When the (111) surface of Heusler TiMnCo2 (Fm-3m) is calculated with r2SCAN, the surface energy is 2.7 J/m². We ran HSE06 on orthorhombic Na2CrO4 (sodium chromate) (Fddd, no. 70) and found that its calculated least direct gap is 4.12 eV.